First-principles data

* HfZrO4 (HZO) in Pc, #7, pair made of a Mg-on-Hf substitution and an O monovacancy, O site, 2 Hf + 2 Zr neighbours at a mean 2.19 Å, net moment 1 μB at charge -1 and 0 μB at charge -2, metastable form at charge -1: DD-r²SCAN (remark: such values missed their lab check) relaxation energy (charge -1, from the geometry of charge -2) 0.95 eV, Huang Rhys factor (charge -1, from the geometry of charge -2) 25, effective phonon energy (charge -1, along the -1/-2 configuration coordinate) 31 meV, relaxation energy (charge -2, from the geometry of charge -1) 0.91 eV, Huang Rhys factor (charge -2, from the geometry of charge -1) 24, effective phonon energy (charge -2, along the -1/-2 configuration coordinate) 31 meV
* GaN (gallium nitride), pair made of a Mg-on-Ga substitution and a Ga monovacancy, spin state with total moment 2 μB for defect charge +2 and 1 μB for defect charge +1: r²SCAN (remark: the same atoms are lower as another defect; one charge would lose its carrier to a band; from an extrapolated curve; such values missed their lab check) relaxation energy (charge +2, from the geometry of charge +1) 0.48 eV, Huang Rhys factor (charge +2, from the geometry of charge +1) 12